{"formula": "low-cristobalite SiO2(101) with 4.9 single silanol groups per square nanometre", "case": "reaction O-SiMe3* + O3 → O-SiMe2(CH2-OOOH)* (oxidant's insertion; following O-H* + SiMe3(NMe2) → O-SiMe3* + HNMe2; the grafted Si is bonded to one O of the surface), 1.63 nm² cell", "xc": "rev-vdW-DF2//r2SCAN+rVV10", "remark": "not checked against measurements", "E_ads before reaction (negative = bound) [eV]": -0.28, "E(product) − E(separated reactants) [eV]": -1.77, "energy change from the separated reactants to the product, at the best site located [eV]": -1.91}